| compound | space group | case | method | result |
|---|---|---|---|---|
| (110) MgScZr<sub>2</sub> surface | P4mm | 4.5 Å slab | PBEsol | surface formation energy 1.34 J/m2 |
| In<sub>5</sub>P<sub>2</sub>AsSb<sub>2</sub> | Imm2 | - | PBEsol | volume per atom 29.3 Å3/atom |
| In<sub>3</sub>GaAl<sub>4</sub>N<sub>8</sub> | Pm | neutral point defect In<sub>i</sub>, 32-atom supercell | MS-PBEl | theoretical max. energy gap near E<sub>F</sub> 0.868 eV; theoretical occupied-unoccupied gap 0.000 eV |
| WNi<sub>3</sub>Zn<sub>2</sub> | P4/mmm | - | MS-PBEl | theoretical energy gap 0.00 eV |